Computed values

LDA run on TiTaC2 [I41/amd], O substituting for C, 1 in 16 finished: mean density of states in a window of roughly ±0.4 eV centred on EF = 0.279 states/eV per atom
BEEF-vdW run on monoclinic Au4In3SnSb4 [Cm], neutral In vacancy defect (next to 4 Au, 3 Sb and 3 Sn), 36-atom cell finished: mean density of states in a window of roughly ±0.4 eV centred on EF = 0.389 states/eV per atom
WC run on orthorhombic PdNiPtSi2 [Pmc21] finished: mean density of states in a window of roughly ±0.4 eV centred on EF = 0.196 states/eV per atom
HSE06 run on tetragonal Ti2Rh [I4/mmm], Ag-on-Rh substitution, 1 in 9 finished: mean density of states in a window of roughly ±0.4 eV centred on EF = 0.397 states/eV per atom
MVS run on tetragonal Y3ZnAl2 [P4/mmm] finished: mean density of states in a window of roughly ±0.4 eV centred on EF = 0.430 states/eV per atom
rev-vdW-DF2 run on IrIn6 [P4/mmm], Cd substituting for In (site 1 of 3), 1 in 24 finished: mean density of states in a window of roughly ±0.4 eV centred on EF = 0.444 states/eV per atom
optB88-vdW run on monoclinic BaNbP2O8 [C2/m] finished: mean density of states in a window of roughly ±0.4 eV centred on EF = 0.522 states/eV per atom
r2SCAN+D3(BJ)-ATM run on monoclinic HfTi5C3 [C2/m] finished: mean density of states in a window of roughly ±0.4 eV centred on EF = 0.598 states/eV per atom